Calculations on trigonal PbTeWO6 [P3] with mTASK yield a computed bandgap energy of 3.95 eV.
Calculations on GaBNAs [Cmm2] with HISS+SOC yield a computed lowest direct bandgap of 1.605 eV.
Calculations on tetragonal Ga2Sc3N5 [I-4m2] (-2.4% biaxial strain in the (001) plane) with DFT-HSE06 yield a computed lowest direct bandgap of 2.989 eV.
Calculations on monoclinic Sc2GeO5 [C2/c] (-1% uniaxial strain along [010]) with DFT-r2SCAN yield an E_strain of 0.752 meV/atom and a longitudinal stress in uniaxial tension (+) or compression (−) of -1.897 GPa.